First-principles data

compound, theory, remark, E_elec(products) − E_elec(reactants) [eV], ΔG at 200 °C with each gas at 1 bar [eV], ΔG at 300 °C with each gas at 1 bar [eV], ΔG at 400 °C with each gas at 1 bar [eV]
reaction Mo((CH3)3CN)2(N(CH3)2)2(g) + NH3(g) → Mo(s) + 5 HCN(g) + 7 CH4(g), r2SCAN+rVV10//rev-vdW-DF2, "this method missed its lab check, putting depositions too far uphill", 5.93, -2.04, -3.51, -4.96
reaction Ru(PF3)5(g) + 5/3 O3(g) → Ru(s) + 5 POF3(g), rev-vdW-DF2, "this method missed its lab check, putting depositions too far uphill", -13.74, -15.21, -15.51, -15.80